DFT results

Cs2CdGeS3O (space group P1) by rSCAN (remark: doubtful: it includes the strain energy of another functional's geometry) => mixing enthalpy with respect to I-4 Cs2CdGeO4 and I-4 Cs2CdGeS4 8.167 meV/atom